We ran r²SCAN molecular dynamics on one impact of a neutral 25 eV Xe atom on (2×1)-reconstructed silicon (100) surface with one fluorine atom bonded to each dimer atom (normal incidence, aimed 0.1 Å from the highest Si atom, on a line passing 0.59 Å from an F 1.5 Å above the top and 0.10 Å from an Si at the top, slab at 0 K) (remark: one trajectory, not a mean) and found that its largest depth attained by Xe along the inward normal from the uppermost host atom (negative above it) is 0.42 Å, its distance of closest approach between the projectile and any F atom is 1.98 Å, its distance of closest approach between the projectile and any Si atom is 2.25 Å, its max. recoil energy (target Si atoms) is 3.08 eV and its max. recoil energy (target F atoms) is 8.25 eV.